Within PET-OMat-S (machine-learned potential), a substitutional carbon atom in BC8 Ge (1-in-32 replacement) is found to have a substitution energy of 2.27 eV. Substitutional germanium on the antimony site (next to 4 Ga) in Ga₃In₃As₄Sb₂ (P3m1, no. 156) (1-in-6 replacement) was studied in DFT (PBEsol) (remark: doubtful), where its substitution energy equals 0.42 eV.